Simulation summary

When the aqueous cleavage of the Ge-Ge bond of GeH<sub>2</sub>(OH)-GeH<sub>3</sub> (a cluster model of germanium) by acid hydrolysis with H<sub>3</sub>O⁺ (microsolvated by 3 additional H2O, c(etchant) = 1 mol/L, direct path without an adduct) is calculated with r2SCAN-D4/SMD//B3LYP-D4 (remark: this method missed its lab check; probably too high, as the hydronium must stay beside the bond), the ΔG<sub>RC</sub> relative to isolated reactants (T = 25 °C) is 18.9 kJ mol⁻¹, the TS ΔG relative to infinitely separated reactants, Ge-O bond formation, Ge-Ge bond cleavage and H transfer, 25 °C is 173.4 kJ mol⁻¹ and the Gibbs free energy change from the separated reactants to the product complex at 25 °C is 20.2 kJ mol⁻¹.
When Ti–N bond scission by HF(aq) in the TiF<sub>3</sub>-NHTi(OH)<sub>3</sub> cluster model of an oxidized Ti nitride surface (with 3 extra explicit water molecules and 1 M etchant, route where the new group first attaches to the metal) is calculated with LC-ωPBE-D3(BJ)/SMD//B3LYP-D4 (remark: this method missed its lab check; the metal has fewer neighbors than in many solids, so may react far more easily than its film; the metal may hold too few waters; ωB97M-V's barriers on metals are below measured ones; forms with a further bridge, which can be much lower, were left out), the ΔG‡(25 °C, largest rise from reactants or any earlier minimum) is 38.2 kJ mol⁻¹ and the log10 of the Eyring rate constant per bond (s⁻¹) at 25 °C and 1 M etchant is 6.1.
We ran HSE06 on r2SCAN geometries on an O atom (bonded to 2 In and 2 Zn at 1.99 to 2.43 Å) in In-Zn-O in the amorphous phase (In:Zn at. ratio 1:3) (no defects, quench #5) (remark: such values missed their lab check; a learned potential made the glass) and found that its ¹⁷O QCC (C_Q) is -2.09 MHz.
We ran r2SCAN+rVV10 on rocksalt-structured GaN with 16.7% of its cation sites taken by Zn and 16.7% by Ge (cell and ions relaxed to zero stress, single Ga<sub>32</sub>Zn<sub>8</sub>Ge<sub>8</sub>N<sub>48</sub> SQS cell) and found that its effective coordination number (ECN) of N is 5.8 and its average bond length of N is 2.100 Å.
When a Zn atom (bonded to 4 O; 3.82 Å from the defect) at interstitial H (charge -1; as H on metal; nearest metals Ga at 1.6 Å, Ga at 2.0 Å, Ga at 2.5 Å, Ga at 3.1 Å and Zn at 3.4 Å) in Ga-Zn-O in the amorphous phase (Ga:Zn at. ratio 2:1) is calculated with r2SCAN meta-GGA (remark: not checked against measurements; a learned potential made the glass; usually not the lowest form at this charge; without the cell's charged background, about 0.2 eV higher per unit of positive charge; with the core hole its sign may differ), the Zn 1s BE shift (initial state only) vs. mean Zn BE of the defect-free film is -0.18 eV and the ΔE<sub>B</sub>(Zn 1s, initial state) with respect to the same site in the defect-free cell is -0.08 eV.
We ran B3LYP-D4/C-PCM with 12 explicit outer waters on aqueous [Sn(C6H5O7)(OH)2(H2O)]⁻ (octahedral, singlet, ligand bound by 1 alcohol O and 2 carboxyl O, protonated at carboxyl O; ligand, in any protonation state: citrate) and found that its mean Sn–O(alcohol) bond length is 2.074 Å, its average Sn–O(carboxyl) bond length is 2.134 Å, its mean Sn–O(hydroxo) distance is 2.022 Å, its mean tin–oxygen distance for inner-sphere water ligands is 2.126 Å, its number of hydrogen bonds donated to outer-sphere water molecules is 3 and its number of H-bonds accepted from outer-shell waters is 8.
We ran HSE06 ΔSCF on r2SCAN+rVV10 geometries on an O atom (in C2H5O; bonded to C, and to Ti of the surface; accepting an H bond from O) of the adsorbed product of the step OH* + EtOH → OEt* + H2O on hydroxylated anatase TiO<sub>2</sub>(001) surface (4.7 terminal OH/nm²) (θ = 0.78 nm⁻²) (remark: the real surface's full reconstruction is left out; the product may have lower forms) and found that its O 1s binding energy (referenced to the vacuum level of the adsorbate-free surface, calibrated to one measured line) is 536.82 eV and its XPS chemical shift of O 1s from the substrate component is 1.06 eV.
We ran binary-encounter-Bethe (BEB) theory on G0W0 levels//ωB97X-D3(BJ) on gaseous AlHEt (name: ethylhydridoaluminium) (remark: not checked against measurements) and found that its total ionisation cross section σ<sub>ion</sub> for 8 eV electrons is 0.0834 Å², its total ionisation cross section σ<sub>ion</sub> for 10 eV electrons is 0.511 Å², its total ionisation cross section σ<sub>ion</sub> for 12 eV electrons is 1.15 Å², its total ionisation cross section σ<sub>ion</sub> for 15 eV electrons is 2.50 Å², its total ionisation cross section σ<sub>ion</sub> for 20 eV electrons is 5.05 Å² and its total ionisation cross section σ<sub>ion</sub> for 30 eV electrons is 8.23 Å².
We ran optB88-vdW on rev-vdW-DF2 geometries on an ordered monolayer of the alkyne C8H6 (R-C≡CH → RCC* + ½ H2, R = phenyl) on (100) face of bare copper (remark: not checked against measurements; a small difference, which magnifies errors) and found that its reaction energy per additional molecule as coverage goes from 3.94 to 4.51 nm⁻² (negative if favourable) is -1.4 eV and its reaction energy per additional molecule as coverage goes from 4.51 to 5.26 nm⁻² (negative if favourable) is -0.3 eV.
When a monolayer of In<sub>2</sub>S<sub>2</sub>Se adopting the α-In<sub>2</sub>Se<sub>3</sub> structure, layer sequence Se–In–S–In–S from top to bottom (reversed state with the fourfold cation uppermost, in-plane lattice held at the polar value, polar state having the fourfold cation beneath) is calculated with DFT (PBEsol) (remark: not checked against measurements), the VBM relative to the vacuum level above is -5.447 eV and the CB edge position vs. top vacuum level is -4.019 eV.
We ran PW6B95-D3(BJ)//ωB97X-D3(BJ) on the gas-phase addition MoO<sub>2</sub>(pentane-2,4-dionato)2 + NH<sub>3</sub> → Mo(NH<sub>2</sub>O)(pentane-2,4-dionato)2(OH) (acac: acetylacetonate) (remark: not checked against measurements) and found that its ΔH‡ (298 K, triplet path, vs. separated reactants) is 278.7 kJ mol⁻¹.
We ran r2SCAN+rVV10 on the band of the antisymmetric Si-Cl stretch of Cl bonded to Si (2 modes per cell) at the reacting site after the step O-SiMe3* + SiCl4 → O-SiCl3* + SiMe3Cl (earlier: SiMe3(NMe2) binds at O-H and loses NMe2 as HNMe2) on α-cristobalite SiO<sub>2</sub>(101) with a single-silanol density of 4.9 nm⁻² (simulation cell of 1.6 nm²) (remark: the product may have lower forms) and found that its average length of the stretching bonds is 2.025 Å and its longitudinal Cartesian force constant between the bonded atoms is 15.8 eV/Å².
We ran r2SCAN+rVV10 on the reaction PH2C(CH3)3(g) → PH2* + C(CH3)3* (dissociative adsorption; the two halves go to the two atoms of one dimer) at whichever two nearby dimer atoms give the lowest path (bare Ge and bare Ge) on clean Ge(001)-2×1 (2.56 nm² cell) and found that its new P-Ge bond length in the product is 2.35 Å and its new C-Ge bond length in the product is 2.01 Å.
We ran r2SCAN on HSE06 geometries on a defect pair of an Al-for-Si substitution and a Be-for-Si substitution in 4H-SiC (4H polytype, charge -1, spin 1, on the hexagonal site of Si and the hexagonal site of Si, about C1 symmetry) (remark: such values missed their lab check; the ground state is unsure; not corrected for spin contamination) and found that its D<sub>SS</sub> is 2230 MHz and its magnitude of the transverse zero-field splitting from dipolar spin-spin coupling alone is 259 MHz.
When an O vacancy (charge +1; the missing O was bonded to 3 Ga; nearest metals Ga at 1.9 Å, Ga at 2.0 Å, Ga at 2.4 Å, Ga at 2.9 Å and In at 3.7 Å) in In-Ga-O in the amorphous phase (In:Ga at. ratio 1:5) is calculated with HSE06 on r2SCAN geometries (remark: not checked against measurements; a learned potential made the glass; this form is never the stable one in HSE06), the root-mean-square width of the entire electron spin resonance spectrum arising from indium, gallium and hydrogen hyperfine interactions is 56.5 mT, the standard deviation σ of the entire In, Ga and H hyperfine pattern in ESR after removing the nucleus with the largest contribution is 25.4 mT and the spin participation number divided by the number of atoms in the cell (N ≈ 180) is 0.041.
When SiH2Cl2 adsorbed on Si-terminated MnP-type RhSi(011) (axes b < a < c) precovered with 12.6 Si per nm² (1.58 nm² cell) is calculated with r2SCAN+rVV10//rev-vdW-DF2 (remark: the same calculation in rev-vdW-DF2 missed its lab check on clean surfaces; the search may have missed a lower arrangement of the layer), the energy of adsorption (negative = exothermic) is -0.42 eV.